With r²SCAN+rVV10, we obtain for the reaction SiH(NMe2)3 → SiH(NMe2)2* + NMe2* (dissociative adsorption) on bare Si(100)-p(2×2) with buckled dimers (1.18 nm² supercell) (remark: this method missed its lab check on barriers; other bonds change too) an energy barrier in the reverse direction of 1.29 eV.